CaGeSe₂ (P2₁/c) / a fit to the RPA's screening (on r2SCAN's bands) / inverse screening length: 1.19 Å⁻¹
Li₄C₃ (C2/m) / a fit to the RPA's screening (on r2SCAN's bands) / inverse screening length: 1.24 Å⁻¹
Ga₂Cd₄HgSe₈ (I4̄m2) / a fit to the RPA's screening (on r2SCAN's bands) / inverse screening length: 1.19 Å⁻¹
Bi₂Ca₂O₅ (P1̄) / a fit to the RPA's screening (on r2SCAN's bands) / inverse screening length: 1.29 Å⁻¹
2H-TaLiS₂ (P6₃/mmc) / a fit to the RPA's screening (on r2SCAN's bands) / inverse screening length: 1.34 Å⁻¹
chalcopyrite MgSiAs₂ / a fit to the RPA's screening (on r2SCAN's bands) / inverse screening length: 1.17 Å⁻¹
Cd₂HgO₃ (C2/m) / a fit to the RPA's screening (on r2SCAN's bands) / inverse screening length: 1.38 Å⁻¹
AlInSb₂ (P4̄m2) / a fit to the RPA's screening (on r2SCAN's bands) / inverse screening length: 1.12 Å⁻¹